Simulation summary

We ran HSE06 (relaxed in HSE06) on O-site vacancy in an amorphous InGaZnO4 model cooled at 3 K/ps (model 3 (168 atoms/cell)) (remark: a learned potential made the glass; not checked against measurements) and found that its long-range migration barrier from the deepest site (charge +2) is 1.39 eV.